Calculated properties

1. R3m InGaZnO₄ with I substituted for 1.56% of the O atoms (7.7×10²⁰ cm⁻³), Ga and Zn on distinct layers, neutral supercell dopants, site coordinated by 1 Ga + 3 Zn, host r2SCAN lattice constants, SOC neglected: r2SCAN meta-GGA (remark: not checked against measurements) energy shift of the top of the valence band on doping, with the cores of the host atoms lined up 0.002 eV, retained spectral weight at the valence band maximum (VBM) 59 %, I character at the top of the valence band 17 %, ΔE_C on doping (host-core aligned) 0.001 eV, unfolded spectral weight of the conduction band minimum 97 %, I share of the CB edge 0.7 %
2. cleavage of the Al–CH₃CH(CH₂)CH₃ bond in Al(CH₃CH(CH₂)CH₃)(acac)* to form Al(acac)* and CH₃CH(CH₂)CH₃* on Al/Ru-terminated RuAl(110), acac: acetylacetonate: rev-vdW-DF2 (remark: this method puts whole depositions too far uphill) ΔE of reaction with adsorbates at infinite separation 0.21 eV
3. Re (space group P63/mmc), Li migration by the vacancy mechanism, on Re's site, paired with a vacancy of Re: RPBE on r2SCAN geometries (remark: the same calculation in r2SCAN missed its lab check on differences between solutes) E_a for diffusion, equilibrium c_v 4.59 eV, E_a for diffusion at constant c_v 1.46 eV
4. HfZrO4 (space group Pc), C on O's site next to N on O's site, polar orthorhombic phase, Hf and Zr in alternate (001) planes, charge 0, spin 1/2, on the O site with 2 Hf and 2 Zr at a mean 2.19 Å and the O site with 2 Hf and 2 Zr at a mean 2.19 Å, about C1 symmetry, nucleus: O with 2 Zr at 2.03 to 2.18 Å and 1 Hf at 2.10 Å, 2.73 Å from the atom with the most spin: HSE06 hybrid DFT local p-channel spin population (PAW-sphere projection) 0.017 electrons
5. amorphous InGaZnO₄ with a surface OH density of 6.9 nm⁻², band of the bend of OH bonded to Ga (mixed with the bend of OH bonded to two Zn; the higher in wavenumber of 2 such; one mode per cell) at the reacting site before the step O-H* + O-AlMe2* → (O)2AlMe* + CH4 (earlier: AlMe3 monomer binds at O-H and loses Me as CH4), 1.2 nm² supercell: r2SCAN+rVV10 (remark: such values missed their lab check in r2SCAN+rVV10; one small patch, and a learned potential made the glass; noisy force constants) harmonic frequency 934 cm⁻¹, harmonic vibrational frequency upon H-to-D isotopic substitution 690 cm⁻¹
6. β-Si₃N₄(0001) (NH₂: 6.0/nm², NH: 6.0/nm²), reaction N-H* + Ta(NtBu)(NMe2)3 → N-Ta(NtBu)(NMe2)2* + HNMe2 (first ligand exchange), 1.50 nm² surface cell: RPBE//r2SCAN+rVV10 (remark: r2SCAN+rVV10 missed its lab check on barriers) forward barrier from the adsorbed state 1.78 eV, ΔE_TS (vs. separated reactants) 2.32 eV, reverse activation energy relative to the adsorbed products 0.54 eV, overall activation energy (maximum energy increase from any state to any later state, including desorption) 2.32 eV
7. amorphous 2:1:2 indium-gallium-zinc oxide, In atom (bonded to 4 O and 1 H; to 4 O without the defect; 1.94 Å from the defect) at an O vacancy holding one H (charge +1; as H on metal; the missing O was bonded to 2 In and 1 Ga; nearest metals In at 2.0 Å, Ga at 2.0 Å, In at 2.1 Å, Ga at 3.2 Å and Zn at 3.6 Å): HSE06 on r2SCAN geometries (remark: such values missed their lab check, which had only other elements; a learned potential made the glass; includes a lasting rearrangement of the glass) indium-115 quadrupolar coupling C_Q 288 MHz
8. reaction 2 [RuF5]2(g) + 16 SiH3Cl(g) → Ru4Si3(s) + 5 SiF4(g) + 8 SiCl2(g) + 24 H2(g): rev-vdW-DF2 (remark: this method missed its lab check, putting depositions too far uphill) electronic reaction energy ΔE_r -33.28 eV